Computed values

According to DFT (r2SCAN), BaLa<sub>2</sub>MnN<sub>4</sub> in Cmcm, #63 has a stiffness matrix element C<sub>44</sub> of 36.6 GPa, a stiffness matrix element C<sub>55</sub> of 55.6 GPa and a stiffness matrix element C<sub>66</sub> of 31.4 GPa.
According to DFT (r2SCAN), Ti4NbCo in P4/mmm has a stiffness matrix element C<sub>11</sub> of 230 GPa, a stiffness matrix element C<sub>12</sub> of 69.2 GPa, a stiffness matrix element C<sub>13</sub> of 118 GPa, a stiffness matrix element C<sub>33</sub> of 145 GPa, a stiffness matrix element C<sub>44</sub> of 53.5 GPa and a stiffness matrix element C<sub>66</sub> of 30.3 GPa.
According to DFT (r2SCAN), In<sub>12</sub>La<sub>3</sub>Sc in P4/mmm, #123 has a stiffness matrix element C<sub>11</sub> of 90.0 GPa, a stiffness matrix element C<sub>12</sub> of 38.8 GPa, a stiffness matrix element C<sub>13</sub> of 39.4 GPa, a stiffness matrix element C<sub>33</sub> of 88.7 GPa, a stiffness matrix element C<sub>44</sub> of 32.5 GPa and a stiffness matrix element C<sub>66</sub> of 29.1 GPa.
According to r2SCAN+rVV10, O<sub>4</sub>PSb in P2<sub>1</sub>/m, #11 has a stiffness matrix element C<sub>44</sub> of 21.4 GPa, a stiffness matrix element C<sub>55</sub> of 29.8 GPa, a stiffness matrix element C<sub>66</sub> of 8.2 GPa, a stiffness matrix element C<sub>15</sub> of 5.8 GPa, a stiffness matrix element C<sub>25</sub> of 7.2 GPa and a stiffness matrix element C<sub>35</sub> of -0.8 GPa.
At the DFT (r2SCAN) level, GeNi<sub>4</sub>P<sub>3</sub>Sr<sub>2</sub> in P4mm, #99 shows a stiffness matrix element C<sub>11</sub> of 187 GPa, a stiffness matrix element C<sub>12</sub> of 29.9 GPa, a stiffness matrix element C<sub>13</sub> of 53.6 GPa, a stiffness matrix element C<sub>33</sub> of 54.9 GPa, a stiffness matrix element C<sub>44</sub> of 51.3 GPa and a stiffness matrix element C<sub>66</sub> of 33.5 GPa.
At the DFT (r2SCAN) level, Mg<sub>3</sub>O<sub>8</sub>Ta<sub>2</sub> in C2/c, #15 shows a stiffness matrix element C<sub>11</sub> of 220 GPa, a stiffness matrix element C<sub>12</sub> of 92.9 GPa, a stiffness matrix element C<sub>13</sub> of 92.4 GPa, a stiffness matrix element C<sub>22</sub> of 136 GPa, a stiffness matrix element C<sub>23</sub> of 81.5 GPa and a stiffness matrix element C<sub>33</sub> of 137 GPa.
According to r2SCAN+rVV10, Au<sub>3</sub>Bi<sub>2</sub>In<sub>2</sub> in C2/m, #12 has a stiffness matrix element C<sub>11</sub> of 59.8 GPa, a stiffness matrix element C<sub>12</sub> of 43.5 GPa, a stiffness matrix element C<sub>13</sub> of 53.9 GPa, a stiffness matrix element C<sub>22</sub> of 74.5 GPa, a stiffness matrix element C<sub>23</sub> of 62.0 GPa and a stiffness matrix element C<sub>33</sub> of 87.5 GPa.
According to DFT (r2SCAN), Ti2GaAl2 in P4/m has a stiffness matrix element C<sub>16</sub> of -3.8 GPa.
According to DFT (r2SCAN), Na2Y3(TeO3)4Cl3 in C2/c has a stiffness matrix element C<sub>46</sub> of -7.3 GPa.
According to r2SCAN+rVV10, C16H14Cl2N2O2 in P-1 has a stiffness matrix element C<sub>45</sub> of -4.4 GPa, a stiffness matrix element C<sub>46</sub> of 0.5 GPa and a stiffness matrix element C<sub>56</sub> of -1.7 GPa.
At the DFT (r2SCAN) level, Co<sub>2</sub>Ti<sub>3</sub> in P4/mmm, #123 shows a stiffness matrix element C<sub>11</sub> of 260 GPa, a stiffness matrix element C<sub>12</sub> of 86.0 GPa, a stiffness matrix element C<sub>13</sub> of 102 GPa, a stiffness matrix element C<sub>33</sub> of 212 GPa, a stiffness matrix element C<sub>44</sub> of 86.3 GPa and a stiffness matrix element C<sub>66</sub> of 75.7 GPa.
At the r2SCAN+rVV10 level, C<sub>30</sub>H<sub>20</sub>Co<sub>2</sub>N<sub>6</sub>O<sub>8</sub> in P-1, #2 shows a stiffness matrix element C<sub>44</sub> of 8.0 GPa, a stiffness matrix element C<sub>55</sub> of 10.7 GPa, a stiffness matrix element C<sub>66</sub> of 6.2 GPa, a stiffness matrix element C<sub>14</sub> of 0.5 GPa, a stiffness matrix element C<sub>15</sub> of -0.5 GPa and a stiffness matrix element C<sub>16</sub> of -4.7 GPa.
At the r2SCAN+rVV10 level, La<sub>2</sub>Mg<sub>2</sub>Sb<sub>3</sub> in C2/m, #12 shows a stiffness matrix element C<sub>44</sub> of 33.0 GPa, a stiffness matrix element C<sub>55</sub> of 28.8 GPa, a stiffness matrix element C<sub>66</sub> of 27.3 GPa, a stiffness matrix element C<sub>15</sub> of -9.5 GPa, a stiffness matrix element C<sub>25</sub> of 0.1 GPa and a stiffness matrix element C<sub>35</sub> of 2.0 GPa.
At the DFT (r2SCAN) level, AsPd<sub>2</sub> in Cmc2<sub>1</sub>, #36 shows a stiffness matrix element C<sub>11</sub> of 121 GPa, a stiffness matrix element C<sub>12</sub> of 104 GPa, a stiffness matrix element C<sub>13</sub> of 124 GPa, a stiffness matrix element C<sub>22</sub> of 182 GPa, a stiffness matrix element C<sub>23</sub> of 107 GPa and a stiffness matrix element C<sub>33</sub> of 229 GPa.
At the r2SCAN+U+rVV10 level, Co<sub>5</sub>NiO<sub>12</sub> in P-1, #2 shows a stiffness matrix element C<sub>45</sub> of -0.5 GPa, a stiffness matrix element C<sub>46</sub> of -4.7 GPa and a stiffness matrix element C<sub>56</sub> of -0.3 GPa.
At the DFT (r2SCAN) level, Ti2PdZn5 in I4/mmm shows a stiffness matrix element C<sub>11</sub> of 166 GPa, a stiffness matrix element C<sub>12</sub> of 95.4 GPa, a stiffness matrix element C<sub>13</sub> of 102 GPa, a stiffness matrix element C<sub>33</sub> of 167 GPa, a stiffness matrix element C<sub>44</sub> of 94.1 GPa and a stiffness matrix element C<sub>66</sub> of 67.3 GPa.